Relaxed structures from a DFT study of interstitial Ru at the perfect screw dislocation in Si (Fd-3m)

They can include metastable forms and reference structures, such as a clean host or a free molecule. Learned potentials proposed many of the starting structures, and made any amorphous part.

The defect in the dipole's cell (RuSi576), relaxed in r2SCAN:
577
Lattice="20.3435 -18.8596 1.9249 19.8426 18.8596 -1.9245 0 0 15.3992" pbc="T T T"
Si 28.893 9.817 -0.959
Si 13.289 8.961 -0.679
Si 26.658 9.08 -0.739
Si 13.282 6.606 -0.62
Si 24.413 13.011 -0.576
Si 17.763 5.879 -0.462
Si 24.431 5.959 -0.548
Si 19.981 6.687 -0.456
Si 19.974 9.043 -0.493
Si 15.507 9.772 -0.546
Si 22.194 9.851 -0.538
Si 15.508 12.129 -0.511
Si 22.189 12.209 -0.484
Si 17.726 12.935 -0.441
Si 17.788 3.525 -0.327
Si 17.705 15.29 -0.309
Si 19.914 16.107 -0.29
Si 13.566 -0.454 0.045
Si 15.729 0.364 -0.036
Si 39.057 0.388 0.011
Si 19.847 18.458 -0.044
Si 5.594 0.442 0.082
Si 28.727 0.5 0.264
Si 13.503 -2.812 0.356
Si 5.485 2.786 0.361
Si 34.522 3.472 0.387
Si 32.303 2.648 0.509
Si 11.318 -3.702 0.641
Si 7.718 3.506 0.611
Si 11.309 -6.02 0.716
Si 26.983 -2.831 0.727
Si 7.713 5.88 0.711
Si 30.03 6.688 0.841
Si 29.156 -9.053 0.932
Si 29.163 -6.694 0.868
Si 30.031 9.043 0.918
Si 9.056 -6.684 1.041
Si 9.934 9.003 0.99
Si 9.931 6.642 1.059
Si 31.372 -5.909 1.204
Si 27.8 3.726 1.228
Si 27.782 6.038 1.161
Si 12.168 9.753 1.204
Si 25.547 9.852 1.236
Si 31.376 -3.534 1.298
Si 25.546 12.216 1.3
Si 6.763 -2.663 1.378
Si 12.203 2.675 1.352
Si 14.41 5.843 1.351
Si 16.632 6.646 1.44
Si 23.319 6.72 1.399
Si 16.628 9.003 1.395
Si 23.316 9.075 1.37
Si 18.847 9.809 1.433
Si 14.388 12.911 1.403
Si 4.545 -3.485 1.5
Si 33.599 -2.803 1.538
Si 25.58 2.997 1.538
Si 14.424 3.485 1.492
Si 21.102 5.909 1.476
Si 18.84 12.164 1.479
Si 21.057 12.972 1.466
Si 10.282 -0.55 1.601
Si 25.337 0.725 1.575
Si 18.911 2.741 1.631
Si 21.123 3.552 1.599
Si 21.029 15.325 1.607
Si 33.465 -0.458 1.814
Si 23.269 -0.312 1.831
Ru 25.436 -1.583 1.894
Si 16.774 -0.428 1.948
Si 2.194 0.417 1.908
Si 12.402 0.351 1.88
Si 18.977 0.391 1.889
Si 35.691 0.359 1.913
Si 6.674 -0.339 2.029
Si 19.155 -16.12 2.181
Si 21.366 -15.305 2.203
Si 21.221 -3.525 2.225
Si 16.829 -2.78 2.182
Si 23.428 -2.779 2.239
Si 21.346 -12.951 2.335
Si 19.089 -6.696 2.34
Si 14.619 -3.587 2.287
Si 35.651 2.703 2.263
Si 4.359 3.572 2.288
Si 16.881 -12.218 2.372
Si 23.565 -12.151 2.413
Si 16.876 -9.86 2.423
Si 23.568 -9.795 2.448
Si 19.099 -9.054 2.384
Si 14.635 -5.941 2.419
Si 21.31 -5.887 2.36
Si 14.657 -13.025 2.461
Si 25.818 -6.653 2.545
Si 10.153 -2.774 2.509
Si 12.421 -9.083 2.62
Si 25.791 -9.003 2.59
Si 12.421 -6.737 2.628
Si 31.148 3.47 2.553
Si 28.167 -3.659 2.703
Si 8.812 2.866 2.659
Si 31.149 5.839 2.691
Si 28.08 -5.984 2.784
Si 28.745 0.53 2.759
Si 8.708 0.56 2.933
Si 28.896 9.833 2.898
Si 7.936 -5.866 3.034
Si 32.519 -6.756 3.126
Si 28.901 2.837 3.069
Si 11.062 5.842 3.054
Si 26.665 9.079 3.141
Si 7.946 -3.497 3.154
Si 11.061 3.478 3.186
Si 13.286 6.63 3.237
Si 26.663 6.723 3.152
Si 13.283 8.992 3.179
Si 30.316 -2.815 3.275
Si 24.427 5.972 3.336
Si 15.507 9.78 3.306
Si 22.191 9.844 3.312
Si 15.502 12.136 3.341
Si 24.409 13.001 3.264
Si 17.755 5.872 3.387
Si 19.975 6.681 3.392
Si 19.97 9.037 3.355
Si 22.187 12.201 3.364
Si 17.72 12.943 3.412
Si 34.722 -3.592 3.458
Si 3.395 -2.717 3.483
Si 15.561 2.699 3.473
Si 22.237 2.772 3.546
Si 17.776 3.516 3.52
Si 24.432 3.627 3.479
Si 17.697 15.299 3.547
Si 36.931 -2.784 3.557
Si 26.752 -0.512 3.621
Si 19.906 16.111 3.566
Si 3.238 -0.377 3.822
Si 20.083 -0.39 3.849
Si 36.87 -0.431 3.785
Si 15.599 0.357 3.824
Si 22.274 0.416 3.794
Si 39.077 0.386 3.836
Si 19.828 18.461 3.831
Si 13.376 -0.46 3.928
Si 32.469 0.343 3.858
Si 5.404 0.436 3.901
Si 22.492 -16.093 4.102
Si 18.027 -15.344 4.139
Si 17.934 -3.569 4.129
Si 20.135 -2.737 4.127
Si 30.341 -0.564 4.123
Si 24.721 -3.505 4.209
Si 13.489 -2.803 4.206
Si 5.471 2.794 4.214
Si 34.514 3.483 4.25
Si 18.006 -12.987 4.277
Si 24.687 -12.935 4.341
Si 20.227 -12.179 4.269
Si 20.224 -9.821 4.31
Si 15.755 -6.728 4.332
Si 22.451 -6.656 4.305
Si 17.973 -5.924 4.259
Si 13.536 -12.246 4.433
Si 15.757 -9.085 4.364
Si 22.447 -9.017 4.356
Si 24.683 -5.864 4.411
Si 26.971 -2.749 4.434
Si 32.292 2.672 4.389
Si 26.912 -12.161 4.517
Si 13.538 -9.892 4.499
Si 26.918 -9.809 4.537
Si 11.258 -3.526 4.456
Si 7.657 3.68 4.501
Si 11.268 -5.9 4.553
Si 7.672 5.997 4.581
Si 30.018 6.647 4.682
Si 29.16 -9.097 4.808
Si 29.183 -6.756 4.766
Si 30.019 9.012 4.761
Si 9.052 -6.665 4.901
Si 9.929 6.643 4.917
Si 9.944 8.994 4.859
Si 31.423 -6.043 5.049
Si 27.803 5.876 5.023
Si 31.459 -3.722 5.138
Si 27.809 3.498 5.111
Si 12.169 9.763 5.088
Si 25.532 9.877 5.086
Si 6.772 -2.696 5.199
Si 12.211 2.647 5.231
Si 14.409 5.83 5.2
Si 16.628 9.001 5.244
Si 23.309 9.085 5.229
Si 25.532 12.23 5.154
Si 4.551 -3.502 5.338
Si 25.585 2.754 5.349
Si 14.431 3.468 5.346
Si 21.094 5.913 5.326
Si 16.631 6.642 5.291
Si 23.306 6.734 5.262
Si 18.849 9.808 5.282
Si 18.844 12.166 5.326
Si 14.392 12.91 5.268
Si 21.063 12.976 5.314
Si 33.626 -2.818 5.401
Si 21.113 3.556 5.449
Si 8.687 0.53 5.454
Si 18.901 2.743 5.479
Si 21.04 15.332 5.453
Si 25.689 0.389 5.555
Si 33.651 -0.456 5.69
Si 6.568 -0.372 5.734
Si 23.456 -0.379 5.714
Si 18.954 0.392 5.722
Si 16.768 -0.433 5.753
Si 2.193 0.416 5.807
Si 35.818 0.361 5.767
Si 12.296 0.322 5.875
Si 19.162 -16.124 6.025
Si 21.374 -15.314 6.049
Si 16.815 -2.783 6.028
Si 14.608 -3.596 6.135
Si 21.306 -3.532 6.05
Si 23.529 -2.718 6.058
Si 35.672 2.701 6.106
Si 4.356 3.574 6.144
Si 21.352 -12.958 6.183
Si 16.881 -12.213 6.225
Si 19.101 -9.051 6.235
Si 19.097 -6.694 6.192
Si 21.319 -5.887 6.203
Si 14.659 -13.018 6.322
Si 23.572 -12.157 6.262
Si 16.879 -9.856 6.275
Si 23.567 -9.801 6.296
Si 14.631 -5.95 6.26
Si 12.407 -9.092 6.442
Si 25.796 -9.028 6.436
Si 12.408 -6.734 6.43
Si 25.801 -6.668 6.38
Si 8.821 2.751 6.368
Si 31.119 3.478 6.43
Si 28.056 -3.561 6.479
Si 10.163 -2.884 6.502
Si 31.134 5.848 6.549
Si 28.035 -5.914 6.6
Si 30.35 -0.59 6.653
Si 28.891 9.812 6.74
Si 10.263 -0.579 6.78
Si 7.919 -5.861 6.893
Si 11.045 5.834 6.905
Si 26.653 6.72 6.948
Si 32.519 -6.743 7.033
Si 7.916 -3.496 7.033
Si 30.286 -2.897 6.964
Si 11.03 3.469 7.014
Si 13.29 8.958 7.027
Si 26.656 9.07 6.96
Si 28.91 2.749 7.062
Si 13.281 6.603 7.084
Si 24.413 13.013 7.125
Si 17.761 5.88 7.239
Si 24.44 5.916 7.153
Si 19.979 6.687 7.245
Si 19.973 9.044 7.207
Si 15.508 9.771 7.157
Si 22.192 9.857 7.167
Si 15.509 12.129 7.194
Si 22.188 12.213 7.219
Si 34.726 -3.596 7.325
Si 3.414 -2.718 7.325
Si 15.577 2.706 7.332
Si 24.456 3.554 7.271
Si 17.726 12.936 7.262
Si 36.929 -2.782 7.423
Si 22.238 2.763 7.381
Si 17.786 3.526 7.375
Si 17.707 15.291 7.396
Si 19.916 16.109 7.413
Si 32.384 0.317 7.563
Si 22.284 0.408 7.596
Si 13.563 -0.455 7.746
Si 3.369 -0.374 7.681
Si 20.076 -0.403 7.667
Si 26.656 -0.388 7.65
Si 36.867 -0.432 7.682
Si 15.725 0.364 7.665
Si 39.057 0.389 7.71
Si 19.847 18.461 7.656
Si 5.593 0.443 7.782
Si 20.164 -2.752 7.937
Si 22.486 -16.09 7.963
Si 18.039 -15.338 7.984
Si 17.949 -3.565 7.964
Si 28.769 0.524 7.967
Si 18.012 -12.984 8.124
Si 20.231 -12.178 8.115
Si 17.969 -5.921 8.105
Si 24.655 -3.505 8.067
Si 13.498 -2.814 8.057
Si 5.484 2.787 8.062
Si 34.521 3.469 8.087
Si 24.689 -12.93 8.201
Si 20.225 -9.823 8.158
Si 15.753 -9.082 8.215
Si 22.446 -9.019 8.204
Si 15.749 -6.725 8.182
Si 22.443 -6.662 8.153
Si 32.302 2.644 8.207
Si 13.523 -12.232 8.285
Si 13.524 -9.867 8.346
Si 24.666 -5.863 8.25
Si 11.315 -3.704 8.342
Si 26.876 -2.702 8.26
Si 7.716 3.509 8.314
Si 26.905 -12.134 8.416
Si 26.913 -9.785 8.413
Si 11.307 -6.023 8.416
Si 7.711 5.884 8.415
Si 30.014 6.668 8.54
Si 29.153 -9.055 8.648
Si 29.159 -6.695 8.586
Si 30.022 9.027 8.617
Si 9.055 -6.688 8.741
Si 9.929 9.012 8.7
Si 9.927 6.647 8.768
Si 31.37 -5.91 8.907
Si 27.747 3.681 8.93
Si 27.762 6.001 8.861
Si 12.166 9.756 8.907
Si 25.547 9.849 8.934
Si 31.368 -3.534 9.007
Si 25.546 12.214 8.998
Si 6.763 -2.663 9.078
Si 12.204 2.671 9.053
Si 14.411 5.842 9.053
Si 16.632 6.647 9.14
Si 23.324 6.705 9.089
Si 16.629 9.003 9.096
Si 23.319 9.064 9.065
Si 18.847 9.811 9.132
Si 14.384 12.912 9.106
Si 4.545 -3.484 9.2
Si 33.594 -2.805 9.247
Si 25.562 2.79 9.211
Si 14.423 3.484 9.193
Si 21.104 5.904 9.171
Si 18.841 12.166 9.179
Si 21.057 12.976 9.167
Si 10.279 -0.552 9.3
Si 18.913 2.737 9.327
Si 21.125 3.547 9.294
Si 21.031 15.329 9.308
Si 33.47 -0.459 9.511
Si 25.495 0.428 9.489
Si 16.775 -0.432 9.644
Si 23.328 -0.381 9.58
Si 12.399 0.348 9.581
Si 2.195 0.42 9.608
Si 18.979 0.386 9.585
Si 35.695 0.36 9.611
Si 6.673 -0.339 9.729
Si 19.156 -16.119 9.88
Si 21.367 -15.303 9.903
Si 21.28 -3.537 9.901
Si 16.831 -2.785 9.876
Si 23.491 -2.721 9.923
Si 21.347 -12.948 10.035
Si 19.092 -6.699 10.038
Si 14.619 -3.591 9.984
Si 35.653 2.704 9.963
Si 4.36 3.579 9.988
Si 16.88 -12.22 10.072
Si 23.566 -12.145 10.113
Si 16.876 -9.862 10.123
Si 23.568 -9.787 10.147
Si 19.098 -9.056 10.082
Si 14.634 -5.945 10.118
Si 21.31 -5.891 10.051
Si 14.656 -13.027 10.161
Si 25.795 -6.625 10.229
Si 10.152 -2.775 10.209
Si 12.414 -9.092 10.32
Si 25.788 -8.981 10.289
Si 12.418 -6.744 10.328
Si 28.037 -3.491 10.323
Si 31.15 3.478 10.251
Si 28.031 -5.861 10.434
Si 8.812 2.866 10.359
Si 31.15 5.844 10.39
Si 28.79 0.554 10.493
Si 8.707 0.56 10.632
Si 28.893 9.828 10.596
Si 7.935 -5.868 10.733
Si 32.514 -6.753 10.829
Si 28.901 2.861 10.769
Si 11.063 5.84 10.753
Si 26.66 6.716 10.846
Si 26.663 9.074 10.838
Si 7.945 -3.499 10.854
Si 30.252 -2.776 10.944
Si 11.062 3.476 10.887
Si 13.285 6.631 10.937
Si 13.282 8.993 10.878
Si 24.436 5.936 11.013
Si 15.508 9.78 11.005
Si 22.193 9.843 11.004
Si 15.502 12.137 11.04
Si 24.411 13.001 10.962
Si 24.447 3.582 11.133
Si 17.757 5.871 11.084
Si 19.976 6.682 11.085
Si 19.972 9.037 11.051
Si 22.189 12.2 11.06
Si 17.72 12.943 11.112
Si 34.718 -3.591 11.163
Si 3.397 -2.715 11.183
Si 15.563 2.697 11.171
Si 22.237 2.773 11.241
Si 17.778 3.515 11.216
Si 17.698 15.299 11.246
Si 36.929 -2.783 11.26
Si 19.907 16.113 11.266
Si 26.747 -0.335 11.379
Si 3.239 -0.375 11.522
Si 20.087 -0.4 11.538
Si 36.871 -0.429 11.486
Si 15.595 0.354 11.518
Si 22.273 0.42 11.488
Si 39.078 0.388 11.536
Si 19.828 18.462 11.532
Si 13.373 -0.463 11.625
Si 5.404 0.438 11.6
Si 32.491 0.353 11.558
Si 22.493 -16.089 11.802
Si 18.028 -15.343 11.839
Si 17.947 -3.569 11.817
Si 20.154 -2.751 11.792
Si 30.37 -0.549 11.834
Si 24.634 -3.48 11.918
Si 13.491 -2.806 11.903
Si 5.471 2.796 11.912
Si 34.515 3.487 11.949
Si 18.006 -12.986 11.976
Si 24.688 -12.926 12.042
Si 20.227 -12.177 11.969
Si 20.223 -9.819 12.011
Si 15.758 -6.727 12.031
Si 22.443 -6.653 12.005
Si 17.976 -5.924 11.957
Si 13.537 -12.244 12.132
Si 15.758 -9.084 12.063
Si 22.446 -9.012 12.056
Si 24.665 -5.841 12.107
Si 26.844 -2.644 12.092
Si 32.293 2.678 12.087
Si 26.911 -12.144 12.217
Si 13.539 -9.89 12.198
Si 26.912 -9.786 12.235
Si 11.258 -3.528 12.155
Si 7.657 3.683 12.198
Si 11.267 -5.902 12.252
Si 7.672 6.002 12.276
Si 29.144 -6.668 12.433
Si 30.018 6.651 12.381
Si 29.14 -9.034 12.492
Si 9.937 9.014 12.535
Si 30.02 9.014 12.46
Si 9.051 -6.668 12.599
Si 9.926 6.658 12.603
Si 31.404 -6.022 12.739
Si 27.802 5.885 12.723
Si 31.414 -3.703 12.813
Si 27.803 3.509 12.812
Si 12.164 9.772 12.78
Si 25.533 9.877 12.782
Si 6.773 -2.695 12.898
Si 12.214 2.644 12.928
Si 14.411 5.829 12.897
Si 23.309 6.726 12.937
Si 16.63 9 12.942
Si 23.312 9.079 12.916
Si 25.533 12.229 12.852
Si 4.552 -3.502 13.037
Si 14.433 3.467 13.044
Si 21.093 5.918 13.019
Si 16.633 6.641 12.989
Si 18.851 9.807 12.979
Si 18.846 12.164 13.024
Si 14.388 12.913 12.962
Si 21.065 12.975 13.011
Si 33.599 -2.811 13.091
Si 25.567 2.795 13.06
Si 21.113 3.566 13.14
Si 8.688 0.531 13.152
Si 18.903 2.743 13.173
Si 21.041 15.331 13.151
Si 25.645 0.449 13.313
Si 33.655 -0.452 13.395
Si 6.569 -0.372 13.433
Si 16.763 -0.434 13.444
Si 23.431 -0.371 13.409
Si 18.946 0.391 13.404
Si 2.193 0.417 13.507
Si 35.822 0.362 13.47
Si 12.298 0.32 13.573
Si 19.164 -16.121 13.725
Si 21.376 -15.31 13.749
Si 16.822 -2.783 13.718
Si 14.613 -3.596 13.831
Si 21.278 -3.527 13.75
Si 23.485 -2.711 13.773
Si 35.673 2.703 13.805
Si 4.356 3.575 13.843
Si 21.355 -12.952 13.883
Si 16.882 -12.211 13.925
Si 19.101 -9.048 13.935
Si 19.098 -6.692 13.894
Si 21.319 -5.882 13.908
Si 14.66 -13.016 14.022
Si 23.574 -12.146 13.964
Si 16.879 -9.854 13.975
Si 23.569 -9.787 13.998
Si 14.632 -5.95 13.958
Si 12.408 -9.09 14.141
Si 25.796 -9 14.138
Si 12.409 -6.733 14.129
Si 25.793 -6.628 14.083
Si 8.821 2.752 14.064
Si 31.114 3.472 14.13
Si 28.009 -3.446 14.162
Si 10.164 -2.884 14.201
Si 31.131 5.847 14.248
Si 28.014 -5.839 14.297
Si 30.349 -0.57 14.357
Si 10.264 -0.579 14.479
Si 7.919 -5.861 14.591
Si 11.045 5.839 14.593
Si 26.656 6.732 14.648
Si 32.51 -6.732 14.722
Si 7.917 -3.496 14.732
Si 30.276 -2.875 14.661
Si 11.03 3.472 14.707
Si 28.899 2.738 14.755
Si 34.717 -3.593 15.011
Si 3.415 -2.718 15.024
Si 15.579 2.706 15.03
Si 24.436 3.612 14.966
Si 36.924 -2.782 15.116
Si 22.228 2.785 15.076
Si 26.575 -0.334 15.346
Si 32.384 0.325 15.266
Si 22.246 0.435 15.262
Si 3.369 -0.375 15.38
Si 20.051 -0.39 15.355
Si 36.867 -0.432 15.385
Si 20.146 -2.738 15.634
Si 22.487 -16.089 15.663
Si 18.04 -15.336 15.684
Si 17.939 -3.562 15.668
Si 24.623 -3.495 15.734
Si 18.014 -12.982 15.823
Si 20.232 -12.175 15.815
Si 17.967 -5.919 15.805
Si 24.69 -12.929 15.899
Si 20.226 -9.818 15.859
Si 15.752 -9.082 15.914
Si 22.448 -9.01 15.909
Si 15.747 -6.724 15.882
Si 22.45 -6.647 15.863
Si 13.523 -12.233 15.985
Si 13.524 -9.867 16.046
Si 24.68 -5.854 15.987
Si 26.907 -12.132 16.111
Si 26.916 -9.782 16.105
